Simulation summary

With DLPNO-CCSD(T)/CBS//B3LYP-D4 plus ωB97M-V/SMD solvation, we obtain for the aqueous cleavage of the Si-H bond of Si(SiH3)(PH2)(OH)-H (a cluster model of silicon with phosphorus) by HF (3 further explicit waters, etchant at 1 mol/L, associative path) (remark: this method missed its lab check; the change with temperature is unreliable) a base-10 logarithm of the per-bond Eyring rate in s⁻¹ at 80 °C and an etchant concentration of 1 mol L⁻¹ of 0.4.
With ωB97M-V/C-PCM//B3LYP-D4, we obtain for the aqueous cleavage of the Si-O bond of SiF3-OSi(CH3)3 (a cluster model of a silylated oxide or low-k film) by HF (extra explicit waters: 3, etchant: 1 M, mechanism: associative) (remark: this method missed its lab check; the change with temperature is unreliable) a base-10 logarithm of the per-bond Eyring rate in s⁻¹ at 80 °C and an etchant concentration of 1 mol L⁻¹ of 2.0.
Calculations on NH₃-promoted Si–O hydrolysis in water of Si(CH₃)₃-OSiH₃ (a cluster model of low-k organosilicate glass) (3 additional explicit water molecules, 1 M etchant, direct pathway without adduct formation) with r2SCAN-D4/SMD//B3LYP-D4 (remark: this method missed its lab check; the change with temperature is unreliable) yield a base-10 logarithm of the per-bond Eyring rate in s⁻¹ at 80 °C and an etchant concentration of 1 mol L⁻¹ of -1.7.
With LC-ωPBE-D3(BJ)/SMD//B3LYP-D4, we obtain for the cleavage of the Si–N bond of the silicon nitride cluster model Si(NH₂)₃-N(SiH₃)₂ by NH₃ in aqueous solution (extra explicit waters: 3, etchant: 1 M, mechanism: associative) (remark: this method missed its lab check; the change with temperature is unreliable; ωB97M-V's Si-N barriers are far below those from measured etch rates) a base-10 logarithm of the per-bond Eyring rate in s⁻¹ at 80 °C and an etchant concentration of 1 mol L⁻¹ of -6.5.
With LC-ωPBE-D3(BJ)/SMD//B3LYP-D4, we obtain for Ge–O scission by OH⁻(aq) in the Ge(OH)₃-OSiH₃ cluster representing the oxide of SiGe (extra explicit waters: 3, etchant: 1 M, mechanism: associative) (remark: this method missed its lab check; the change with temperature is unreliable) a base-10 logarithm of the per-bond Eyring rate in s⁻¹ at 80 °C and an etchant concentration of 1 mol L⁻¹ of 6.5.
Calculations on Si-Si scission by HF(aq) (Si model cluster: SiH₂(OH)-SiH(SiH₃)₂) (extra explicit waters: 3, etchant: 1 M, mechanism: associative) with PBE0-D3(BJ)/SMD//B3LYP-D4 (remark: this method missed its lab check; the change with temperature is unreliable) yield a base-10 logarithm of the per-bond Eyring rate in s⁻¹ at 80 °C and an etchant concentration of 1 mol L⁻¹ of 0.9.
With r2SCAN-D4/SMD//B3LYP-D4, we obtain for Si-H bond cleavage in Si(GeH₃)₃-H (a cluster model of SiGe) by F⁻ in aqueous solution (extra explicit waters: 3, etchant: 1 M, mechanism: associative) (remark: this method missed its lab check; the change with temperature is unreliable) a base-10 logarithm of the per-bond Eyring rate in s⁻¹ at 80 °C and an etchant concentration of 1 mol L⁻¹ of -5.1.
Calculations on the aqueous cleavage of the Ti-N bond of Ti(OH)3-NHTi(OH)3 (a cluster model of the oxidised surface of a nitride of Ti) by NH2OH (by its O) (3 additional explicit H₂O, etchant at 1 mol L⁻¹, path starting with binding of the new group at the metal center) with LC-ωPBE-D3(BJ)/SMD//B3LYP-D4 (remark: this method missed its lab check; the change with temperature is unreliable; rough, as its top isn't a saddle; the metal has fewer neighbors than in many solids, so may react far more easily than its film; the metal may hold too few waters; ωB97M-V's barriers on metals are below measured ones; forms with a further bridge, which can be much lower, were left out) yield a base-10 logarithm of the per-bond Eyring rate in s⁻¹ at 80 °C and an etchant concentration of 1 mol L⁻¹ of 7.8.
With r2SCAN-D4/SMD//B3LYP-D4, we obtain for the aqueous cleavage of the Ti-N bond of Ti(OOH)(OH)2-NHTi(OH)3 (a cluster model of titanium nitride in peroxide) by OH⁻ (hydrolysis in 1 M etchant with 3 extra explicit solvent waters) (remark: this method missed its lab check; the change with temperature is unreliable; the metal has fewer neighbors than in many solids, so may react far more easily than its film; the metal may hold too few waters; ωB97M-V's barriers on metals are below measured ones; forms with a further bridge, which can be much lower, were left out) a base-10 logarithm of the per-bond Eyring rate in s⁻¹ at 80 °C and an etchant concentration of 1 mol L⁻¹ of 12.4.
With ωB97M-V/C-PCM//B3LYP-D4, we obtain for Ge-H bond cleavage in GeH₂(SiH₃)-H (a cluster model of SiGe) by F⁻ in aqueous solution (3 additional explicit water molecules, 1 M etchant, direct pathway without adduct formation) (remark: this method missed its lab check; the change with temperature is unreliable; ωB97M-V's barriers for Ge and SiGe are far above those from measured etch rates) a base-10 logarithm of the per-bond Eyring rate in s⁻¹ at 80 °C and an etchant concentration of 1 mol L⁻¹ of -15.1.
Calculations on the wet chemical oxidation of the Si-Si bond of SiH₂(SiH₃)-SiH₃ (Si cluster model) with aqueous Br₂ (extra explicit H2O: 3, etchant: 1 mol/L, mechanism: one-step oxidation) with r2SCAN-D4/SMD//B3LYP-D4 (remark: this method missed its lab check; the change with temperature is unreliable; a lower path may exist) yield a base-10 logarithm of the per-bond Eyring rate in s⁻¹ at 80 °C and an etchant concentration of 1 mol L⁻¹ of 3.9.
Calculations on the aqueous cleavage of the Ge-Ge bond of GeF3-GeH3 (a cluster model of germanium) by F⁻ (3 further explicit waters, etchant at 1 mol/L, associative path) with r2SCAN-D4/SMD//B3LYP-D4 (remark: this method missed its lab check; the change with temperature is unreliable; ωB97M-V's barriers for Ge and SiGe are far above those from measured etch rates) yield a base-10 logarithm of the per-bond Eyring rate in s⁻¹ at 80 °C and an etchant concentration of 1 mol L⁻¹ of -6.3.